Computed values

## Amm2 BaTiO3(100) on Fm-3m LiH(100)
r2SCAN+rVV10 with HSE06 band edges results
VBO (BaTiO3 − LiH): -1.82 eV
CBO (BaTiO3 − LiH): -2.27 eV

## Pt2IrTe6 (space group #162), iridium-193 Mössbauer spectra
r2SCAN+rVV10 results
QS(Ir): 1.49 mm/s
Vzz(Ir): 9.68 ×10²¹ V/m²
electric field gradient asymmetry η at the iridium nucleus: 0.00

## HgCd2Te3 (space group #36), Mn_{Cd} center, at the chemical potential limit most favorable to the defect
r2SCAN+rVV10 with HSE06 band edges results
formation energy with the Fermi level at midgap: 0.06 eV

## Sr3IrGa (space group Pmmn), 193Ir Mössbauer spectrum
DFT (r2SCAN) results
QS(Ir): 1.75 mm/s
Vzz(Ir): 10.5 ×10²¹ V/m²
electric field gradient asymmetry η at the iridium nucleus: 0.71